Q: What does DFT (r2SCAN) give for ZnPt4Sr2Sb3 (space group P-4m2, No. 115)?
A: The L* is 77, the colour parameter a* is -2, the CIELAB b* is 5 and the chroma C* is 5.

Q: What does DFT (r2SCAN) give for Ca3Fe4P4 (space group I-43m)?
A: The largest sphere-integrated spin magnetic moment is 2.28 μ_B and the E(best non-AM order) − E(best AM order) is -154 meV per magnetic atom.

Q: What does GW (G0W0@r2SCAN) give for AgCu2PS4 (space group I-42m)?
A: The QP weight at the VBM is 0.72 and the CBM quasiparticle weight Z is 0.78.

Q: What does DFT (r2SCAN) give for V5GeSi2 (space group I4/mcm, No. 140)?
A: The shortest Si–Si distance is 2.33 angstrom, the nearest-neighbour bond length d(V–Si) is 2.42 angstrom and the nearest-neighbour bond length d(V–Ge) is 2.57 angstrom.

Task: estimate the DFT (r2SCAN) result for Fe11YSi (space group C2/m, No. 12).
Answer: magnetization 1.88 T and spin polarisation at the Fermi level -47 %

Q: What does DFT (r2SCAN) give for PdScP (space group Pnma, No. 62)?
A: The reflectance at 450 nm is 48 %, the reflectance at 550 nm is 51 %, the reflectance at 633 nm is 51 % and the reflectance at 650 nm is 51 %.

Q: What does DFT (r2SCAN) give for CuCaBaF7 (space group P2_1/c, No. 14)?
A: The net magnetization is 0.0 Bohr magnetons per atom.

Q: What does r2SCAN+rVV10 give for Cs10O3Br4 (space group I4/mmm, No. 139)?
A: The average volume per atom is 39 Å^3/atom.

Q: What does DFT (r2SCAN) give for GaNbSc (space group P4/nmm, No. 129)?
A: The n(Sc 3d) per atom summed over filled states is 1.7, the occupied Sc 3d band centre relative to EF is -1.41 eV, the n(Nb 4d) per atom summed over filled states is 4.3, the occupied Nb 4d band centre relative to EF is -1.70 eV, the n(Ga 4s) per atom summed over filled states is 1.2 and the occupied Ga 4s band centre relative to EF is -6.48 eV.

Q: What does r2SCAN+rVV10 shifted to the HSE06 gap give for ReCaO4I (space group C2/m, No. 12)?
A: The direct absorption edge (α = 1 μm⁻¹) is 2.79 eV, the calculated excess of the optical onset over the energy gap is 0.12 eV, the direct absorption edge (α = 10 μm⁻¹) is 3.14 eV, the linear absorption coefficient (direct transitions, 589 nm) is 0.00 per μm and the ideal solar cell efficiency η (thickness L = 0.5 μm, direct absorption) is 6.8 %.

Task: estimate the r2SCAN+U result for CdCoP2O7 (space group P1).
Answer: average partial charge on cadmium by Bader partitioning 1.44 e, average partial charge on cobalt by Bader partitioning 1.52 e, average partial charge on phosphorus by Bader partitioning 3.89 e and average partial charge on oxygen by Bader partitioning -1.53 e

Q: What does DFT (r2SCAN) give for ZrAgKSeS2 (space group P2_1/m, No. 11)?
A: The me* is 0.98 m₀.